## titanium silicide (TiSi) (space group Cmmm), (010)-oriented surface, 8.4 Å thin film
PBE results
density of electronic states g(E) within roughly 0.2 eV on either side of the Fermi level: 0.867 states/eV per atom

## intermetallic RhPt (space group P4/mmm), (101)-oriented surface, 11.3 Å thin film
r2SCAN+SOC results
density of electronic states g(E) within roughly 0.2 eV on either side of the Fermi level: 1.690 states/eV per atom